First-principles data

| Crystal | Symmetry | System | Functional | Computed Eg [eV] | expt. |
|---|---|---|---|---|---|
| cubic potassium antimonide | - | - | PBEsol+D3(BJ) | 1.11 | band gap = 1.4 eV (cubic, p-type photocathode) |
| PbGeS2 | - | freestanding sheet | PBE | 1.41 | - |
| ilmenite magnesium metastannate | - | - | r2SCAN+D3(BJ)-ATM | 3.58 | MgSnO3 (phase not stated): optical gap = 3.38 eV (film, direct allowed, spray-deposited from 1:1 Mg:Sn solution, annealed at 500 C, Tauc plot) |
| RuIrO4 | Cmmm | (010) surface, 9.5 Å film | r2SCAN | 0.00 | - |